Simulation summary

| compound | symmetry | case | method | result |
|---|---|---|---|---|
| ordered Hf<sub>0.5</sub>Zr<sub>0.5</sub>O<sub>2</sub> | P-1 | - | DFT-r2SCAN | magnetic moment 0.00 Bohr magnetons per atom |
| brannerite-type ZnV2O6 | C2/m | (20-1) surface | r2SCAN+rVV10 | surface energy σ 1.04 J m-2 |